formula	space group	method	remark	result	expt.
(001) Bi2CoIrSe2 surface	P2_1, #4	RPBE	-	RPBE ΔE_ads(*H) -0.08 eV	-
(01-120) CdIn4P4S surface	R3m, #160	r²SCAN+rVV10	-	electron affinity (semilocal DFT) 4.25 eV; ionisation potential from a semi-local functional 5.31 eV	-
Mo3Se4	R-3, #148	DFT-r2SCAN	-	ρ 6.44 g/cm³; formation energy with respect to competing phases 38 meV per atom; energy of cohesion 4.46 eV per atom; electronic density of states at the Fermi level N(EF) 0.49 per eV per atom	density = 6.81 g/cm³ (rhombohedral Chevrel phase)
Lu3YO6	Ia-3, #206	DFT-HSE06	-	theoretical energy band gap 5.53 eV	-
(0001) Zr3Au2C2 surface	R-3m, #166	RPBE	on (0001), O next to Au, H to Au and Zr	E_ads(dissociated H2O, adjacent fragments, RPBE) 0.85 eV	-
(010) CdBe2Se3 surface	Fdd2, #43	DFT-r2SCAN	-	surface energy σ 0.40 J/m²	-
Ta2Te2O11	P-1, #2	DFT-r2SCAN	-	atomic volume 12.7 Å^3/atom	-
Ag6In6SbTe5S5At	P1, #1	HSEsol	-	ρ 5.86 g/cm³; formation energy with respect to competing phases 60 meV per atom	-